First-principles data

[r²SCAN] Ti2SiAs3 [P-4m2], (111) surface: surface energy = 1.11 J/m^2
[r²SCAN] Mn3Fe13 intermetallic [Amm2, orthorhombic], (102) surface: surface energy = 2.35 J/m^2
[r2SCAN+rVV10] Sc5Ru [C2/m], (101) surface (remark: perhaps lowered by a distortion): surface energy = 1.36 J/m^2
[PBEsol] zirconium aluminum carbide (Zr3Al3C5) [P63/mmc, hexagonal], (0001) surface: surface energy = 1.75 J/m^2
[r²SCAN] Ta2W3 [P4/nmm], (001) surface: surface energy = 3.04 J/m^2
[r²SCAN] Lu17MnAl6O36 [P1], (1-10) surface (remark: may be polar): surface energy = 1.66 J/m^2
[r²SCAN] PtZnSn intermetallic [F-43m, cubic], (111) surface: surface energy = 0.87 J/m^2
[r²SCAN] MgCdGe2P4 [I-4], (100) surface: surface energy = 0.88 J/m^2
[r²SCAN] Pt9Ag17Sn intermetallic [R3m, rhombohedral], (10-11) surface: surface energy = 1.06 J/m^2
[r²SCAN] Ti2FeRu2Rh3B2 [Pbam], (111) surface: surface energy = 2.84 J/m^2
[r2SCAN+rVV10] thallium magnesium chloride(001) [Pnma, orthorhombic]: surface energy = 0.41 J/m^2
[r²SCAN] scandium hafnium nitride (ScHf5N5) [C2/m, monoclinic], (20-1) surface: surface energy = 1.72 J/m^2
[r²SCAN] niobium iridium silicide (Nb36IrSi23) [Pmm2, orthorhombic], (102) surface: surface energy = 2.44 J/m^2
[r²SCAN] ruthenium aluminum germanide (Ru4AlGe3) [P4/mmm, tetragonal], (001) surface: surface energy = 1.55 J/m^2
[PBEsol] HfZnAl intermetallic [Imma, orthorhombic], (013) surface: surface energy = 1.93 J/m^2
[r²SCAN] monoclinic barium bismuthate(201) [C2/m, monoclinic]: surface energy = 0.62 J/m^2
[r2SCAN+rVV10] zinc selenide(11-20) [P63mc, hexagonal]: surface energy = 0.55 J/m^2 [measured: ZnSe (F-43m): surface energy 0.6 J/m² ((110) face, fracture energy, fracture experiments)]
[r2SCAN+rVV10] PrGeBi(041) [Cmcm, orthorhombic]: surface energy = 0.89 J/m^2
[r²SCAN] lanthanum palladium germanide (La3Pd4Ge4) [Immm, orthorhombic], (112) surface: surface energy = 1.12 J/m^2
[r²SCAN] lutetium bismuth magnesium oxide (LuBi16Mg7O48) [Fmmm, orthorhombic], (011) surface: surface energy = 1.18 J/m^2
[r2SCAN+rVV10] indium iridium oxide (InIrO4) [P2/c, monoclinic], (010) surface: surface energy = 1.46 J/m^2
[r²SCAN] calcium gallium phosphide (Ca3Ga2P4) [C2/c, monoclinic], (001) surface: surface energy = 0.72 J/m^2
[r²SCAN] Mg16PS15(111) [Fmm2, orthorhombic]: surface energy = 0.62 J/m^2
[r²SCAN] kesterite Ag2ZnSnTe4(110) (remark: may be polar): surface energy = 0.35 J/m^2
[r²SCAN] lanthanum magnesium oxide (La3MgO) [Pm-3m, cubic], (100) surface: surface energy = 0.84 J/m^2
[PBEsol] titanium gallium carbide (Ti3GaC) [Cmcm, orthorhombic], (011) surface: surface energy = 2.22 J/m^2
[r²SCAN] AgAsS2(0001) [R-3, rhombohedral]: surface energy = 0.20 J/m^2
[r²SCAN] Zn3Ga2Ge3N8(102) [P-4, tetragonal] (remark: may be polar): surface energy = 2.07 J/m^2
[r2SCAN+rVV10] Cu2BeGeTe4(213) [I-4, tetragonal] (remark: may be polar): surface energy = 0.61 J/m^2
[r²SCAN] Pr2CuGa3 intermetallic [P3m1, trigonal], (10-12) surface: surface energy = 1.04 J/m^2
[r²SCAN] Ti4ZnGe7 [I-4m2], (116) surface: surface energy = 1.25 J/m^2
[r²SCAN] Mg4GaAl3Cr4S16 [P2/m], (001) surface: surface energy = 0.65 J/m^2